Calculated properties

Crystal, Symmetry, System, Method, Result
cubic In15Pd16Ta, #225, -, DFT-r2SCAN, a-axis lattice constant 13.07 angstrom
Pb2AuI7, P-1, "(100) surface, 12.9 Å film", DFT-HSE06, computed bandgap energy 1.7 eV